## cubic Pd₂TlIn (Fm-3m)
r2SCAN meta-GGA results
flat-surface solar absorptance: 34 %
−Re(ε)/Im(ε) at a wavelength of 633 nm: 0.47
R at 633 nm: 59 %
daylight transmittance at a film thickness of 10 nm: 31 %